Pb3HfTi2O9 (Cmmm), at 2 GPa by B3LYP -> calculated direct gap E_g,dir 3.663 eV
MoSSe (P-3m1), +3% uniaxial strain along [0001] by GW (G0W0 from LDA) (remark: doubtful) -> calculated direct gap E_g,dir 2.057 eV